NF$_3$ adsorbed on hydroxylated m-HfO$_2$(001), 7.6 bridging OH nm⁻², molecular adsorption, coverage 0.95 nm⁻² / HSE06-D3//r2SCAN+rVV10 (remark: not checked against measurements; at best metastable, as a reacted form is lower in r2SCAN+rVV10) / energy of adsorption, negative when adsorption is favorable: -0.25 eV